According to r²SCAN+rVV10, the reaction In(CH3)3(g) → In(CH3)2* + CH3* (dissociative adsorption; In(CH3)2 goes to the As atom and CH3 to the Ga atom) at a threefold atom at the trench's edge and the dimer atom that it bears (bare Ga and bare As) on clean GaAs(001)-β2(2×4) (2.55 nm² cell) has a zero-point correction to the adsorption energy before reaction of 0.02 eV and a zero-point correction to the reaction energy (from the separated reactants to the product) of 0.06 eV.